{"formula": "the reaction CH3N* → CH2N* + H* on Mo(111)", "xc": "harmonic transition-state theory on rev-vdW-DF2", "remark": "this method missed its lab check on barriers", "log10 of the forward rate constant in s⁻¹ (200 °C)": 8.7, "log10 of the forward rate constant in s⁻¹ (300 °C)": 9.3, "log10 of the forward rate constant in s⁻¹ (400 °C)": 9.8, "log10 of the backward rate constant in s⁻¹ (300 °C, per site at unit coverages)": 6.7}
{"formula": "reaction Ru(dmbd)(CO)2* → Ru(dmbd)(CO)* + CO* on Ru(0001)", "case": "dmbd: 2,3-dimethylbutadiene", "xc": "harmonic transition-state theory on r2SCAN+rVV10//rev-vdW-DF2", "remark": "the same calculation in rev-vdW-DF2 missed its lab check on barriers", "log10 of the forward rate constant in s⁻¹ (200 °C)": 8.6, "log10 of the forward rate constant in s⁻¹ (300 °C)": 9.6, "log10 of the forward rate constant in s⁻¹ (400 °C)": 10.3, "log10 of the backward rate constant in s⁻¹ (300 °C, per site at unit coverages)": 6.5}
{"formula": "NH2NH* dissociation to NHNH* + H* at the (111) surface of rhodium", "xc": "harmonic transition-state theory on RPBE//rev-vdW-DF2", "log10 of the forward rate constant in s⁻¹ (200 °C)": 3.9, "log10 of the forward rate constant in s⁻¹ (300 °C)": 5.5, "log10 of the forward rate constant in s⁻¹ (400 °C)": 6.7, "log10 of the backward rate constant in s⁻¹ (300 °C, per site at unit coverages)": 6.0}